Calculations on the reaction O-[C4H12NSi]* + Hf(NEtMe)4 → O-Hf(NEtMe)3* + [C4H12NSi]NEtMe (Hf(NEtMe)4 = tetrakis(ethylmethylamido)hafnium) at a full inhibitor layer of bis(dimethylamino)dimethylsilane (bound by SiMe2(NMe2)2 + H* → SiC4H12N* + C2H7N; 2.1 per nm²) on amorphous SiO$_2$ with 4.1 OH per 100 Å² of surface (slab cell with a surface area of 1.45 nm²) with optB88-vdW//r2SCAN+rVV10 (remark: not checked against measurements; an unconfirmed saddle; one patch of a glass that a learned potential made; the slab has a lower form) yield an apparent activation energy relative to the separated reactants of 1.18 eV and a surface reaction barrier starting from the adsorbed state of 2.31 eV.
Calculations on the gas-phase dissociative ionization e⁻ + GeMe3(NHtBu) → GeMe3⁺ + NHtBu + 2 e⁻ with PBE0-D3(BJ)//ωB97X-D3(BJ) (remark: not checked against measurements) yield a thermodynamic threshold energy at 0 K of 9.63 eV.
With PBEsol + transition-state theory with r2SCAN vibrations, we obtain for orthorhombic Al1 Zr1 (space group Cmcm, no. 63) (0.2 atomic percent excess zirconium) (remark: the same calculation in r2SCAN missed its lab check on diffusion in compounds; a lower path may exist) an E$_a$(D$_f$.u., ∥ c, 300 °C) for net transport of whole formula units, non-tracer of 2.55 eV, a lg(D$_{∥c}$/(cm²/s)) for net, non-tracer transport of complete formula units, T = 100 °C of -37.6, a lg(D$_{∥c}$/(cm²/s)) for net, non-tracer transport of complete formula units, T = 300 °C of -25.6 and a lg(D$_{∥c}$/(cm²/s)) for net, non-tracer transport of complete formula units, T = 400 °C of -22.3.
Calculations on Ti(NH$_2$)I$_3$* → Ti(HI)(NH)I$_2$* on N/Ti-terminated TiN(100) with harmonic transition-state theory on r2SCAN+rVV10//rev-vdW-DF2 (remark: the same calculation in rev-vdW-DF2 missed its lab check on barriers) yield a lg(k$_{fwd}$/s⁻¹) at 200 °C of -12.4, a lg(k$_{fwd}$/s⁻¹) at 300 °C of -7.8, a lg(k$_{fwd}$/s⁻¹) at 400 °C of -4.5 and a log10 k$_r$ (s⁻¹) for the reverse reaction at 300 °C of 11.1.
With PBE0-D3(BJ)//ωB97X-D3(BJ), we obtain for the gas-phase dissociative ionization e⁻ + GaMe3(NH3) → GaMe3⁺ + NH3 + 2 e⁻ (remark: not checked against measurements) a thermodynamic threshold energy at 0 K of 9.11 eV.
Calculations on gaseous c-C4F8O (name: octafluorotetrahydrofuran) with ωB97M-V//ωB97X-D3(BJ) yield a C 2p character of the excess-electron orbital in the highly stretched anion of 48 %, a F 2p character of the excess-electron orbital in the highly stretched anion of 39 %, a share of the extra electron's orbital in the much stretched anion that lies outside the free atoms' occupied shells of 6 % and a root-mean-square radius of the extra electron's orbital in the much stretched anion of 1.6 Å.
With PBEsol on r2SCAN+rVV10 geometries, we obtain for an isolated slab with 8 metal-atom layers built from bulk ferroelectric Pca21 HfO$_2$ in the (101) orientation (bulk P ∥ c, 1 × [substitutional N_O on the +P face, H⁺(ads) on the −P face] per 36 Å² cell) (remark: not checked against measurements) a γ$_{surf}$ (mean of both faces, relative to the crystal and free NH3 and H2O at 0 K) of 1.94 J/m^2, an energy measured from bulk monoclinic (P21/c) and reservoirs of free NH$_3$ and H$_2$O at 0 K of 612.2 meV per cation, a parent-crystal ΔE vs. bulk monoclinic (P21/c) of 60.0 meV per cation and a total-energy change from the pristine slab per charge pair introduced at the surfaces, with NH$_3$ as reactant and H$_2$O as product (negative = exothermic) of -0.115 eV.
Calculations on an O atom (bonded to 1 In and 2 Ga; 2.58 Å from the defect) at an O vacancy (charge 0; the missing O was bonded to 1 In, 2 Ga and 1 Zn; nearest metals Ga at 1.5 Å, Zn at 1.7 Å, Ga at 2.4 Å, In at 2.5 Å and In at 3.5 Å) in a-InGaZnO$_4$ (cooling rate 270 K/ps) with r²SCAN (remark: such values missed their lab check; a learned potential made the glass) yield an oxygen-17 quadrupolar coupling C_Q of 5.39 MHz and an asymmetry parameter η of the electric field gradient tensor of 0.78.